Simulation summary

With r2SCAN-D4//rev-vdW-DF2, we obtain for Si2I6(cr) (molecular solid, space group: R-3, formula units per primitive cell: 1) (remark: the same calculation in rev-vdW-DF2 missed its lab check on differences between like compounds; melting and decomposition are ignored) a log10 of the vapor pressure in Pa (25 °C) of 0.5, a log10 of the vapor pressure in Pa (125 °C) of 4.1, a log10 of the vapor pressure in Pa (175 °C) of 5.3, a log10 of the vapor pressure in Pa (225 °C) of 6.3 and a sublimation temperature at a vapor pressure of 1 Torr of 336 K. Calculations on wurtzite-type AlN with magnesium substituted on 16.7% and titanium on 16.7% of the cation sites ((0001) layer biaxially strained by +1%, one quasi-random Al32Mg8Ti8N48 structure, one polar domain) with DFT-r2SCAN (remark: not checked against measurements) yield a piezoelectric constant e33 of 2.14 C/m², a piezoelectric constant e31 of -0.51 C/m², a piezoelectric constant e15 of -0.15 C/m² and a piezoelectric constant e31,f of a clamped film of -1.60 C/m². With DFT-r2SCAN, we obtain for interstitial boron at the (131) twin boundary in C54 TiSi2 (most stable interstitial site, one solute atom per 0.73 nm², with a the shortest axis and c the longest) (remark: not checked against measurements) a segregation energy from an interstitial site in bulk TiSi2 (negative if bound) of -0.32 eV. With PBEsol on HSE06 geometries, we obtain for an oxygen substitutional on carbon paired with an arsenic substitutional on silicon in 4H-CSi (4H polytype, charge +2, spin 1/2, on the hexagonal site of C and the quasi-cubic site of Si, about Cs symmetry, nucleus: O with 3 Si at 1.84 to 1.85 Å, part of the defect, 2.56 Å from the atom with the most spin) an isotropic ¹⁷O hyperfine coupling a of -106 MHz, an axial ¹⁷O hyperfine coupling b (A∥ = a + 2b) of -12.9 MHz, a quadrupole coupling eQVzz/h of ¹⁷O of 5.61 MHz and a net spin on the atom (in its Voronoi cell) of 0.107 electrons. Calculations on interstitial Ta in CuAu-ordered GaAlAs2 [P-4m2] (an ordered alloy) with r2SCAN with HSE06 band edges (remark: a lower state may be missing; such peaks were too low in GaN) yield an emission peak if radiative (electron capture at charge +2) of 0.84 eV. With DFT (LDA), we obtain for polar orthorhombic (Pca21) HfO2 with Si on 6.25% of the cation sites ((111) film at +1% biaxial strain, one quasi-random Hf30Si2O64 cell, uniform polarization reversal with the polar and spacer layers swapping roles) (remark: the same calculation in r2SCAN+rVV10 missed its lab check; real films switch at far lower fields) an intrinsic coercive field from the path's steepest slope (forward) of 12.7 MV/cm and an intrinsic coercive field from the path's steepest slope (backward) of 12.7 MV/cm. Calculations on the reaction HfCl4 → HfCl3* + Cl* at a full inhibitor layer of benzaldehyde (bound by benzaldehyde → C7H5O* + ½ H2; 2.5 per nm²), less one molecule per cell, on clean Ru(0001) (lateral cell area: 1.57 nm²) with optB88-vdW//r2SCAN+rVV10 (remark: not checked against measurements; an unconfirmed saddle; the inhibitors move aside, over an unknown barrier) yield a transition-state energy (relative to the separated reactants) of -0.75 eV, an activation barrier (from the adsorbed state) of 0.71 eV and a shift of the transition-state energy by the inhibitor (inhibited less uninhibited surface, each at its best site) of 1.50 eV. With ωB97X-D3(BJ), we obtain for gaseous In(NHMe)⁻ (doublet, anion of: (methylamido)indium) (remark: more diffuse functions might bind the anion more) a In-N distance of 2.124 Å. With DLPNO-CCSD(T)/CBS//B3LYP-D4 plus ωB97M-V/SMD solvation, we obtain for the process NH2OH + Si(OH)(SiH3)3 → Si(OH)(ONH2)(SiH3)2 + SiH4 in the aqueous phase (un-ionized molecules at 1 M in pure water, without explicit solvation) (remark: checked against only a few measurements) a Gibbs energy of reaction at 25 °C of -87.1 kJ/mol. With scalar-relativistic r2SCAN, we obtain for an isolated pair of neutral N and Bi atoms (lowest electronic state found, positive if the Bi end is positive) a dipole moment (1.8 Å apart) of 3.74 D and a dipole moment (2 Å apart) of 3.54 D. With DFT-PBEsol, we obtain for polar orthorhombic (Pca21) Hf0.5Zr0.5O2 with Ti on 6.25% of the cation sites ((001) film with εxx = εyy = 0% in the film plane, one quasirandom Hf15Zr15Ti2O64 supercell, monodomain, index 1 for the long axis, index 3 for the polarization direction relative to fluorite) (remark: not checked against measurements) a piezoelectric constant e33 of -1.69 C/m², a piezoelectric constant e31 of -2.30 C/m², a piezoelectric constant e32 of -1.96 C/m², a piezoelectric constant e15 of -0.43 C/m² and a piezoelectric constant e24 of 0.73 C/m². Calculations on an isolated pair of neutral Ge and Nb atoms (lowest electronic state found, relative to the separate atoms) with scalar-relativistic LDA (remark: not checked against measurements) yield an interaction energy (1.3 Å apart) of 37.74 eV, an interaction energy (1.4 Å apart) of 23.26 eV, an interaction energy (1.5 Å apart) of 13.83 eV, an interaction energy (1.6 Å apart) of 7.485 eV, an interaction energy (1.8 Å apart) of 0.273 eV and an interaction energy (2 Å apart) of -2.636 eV.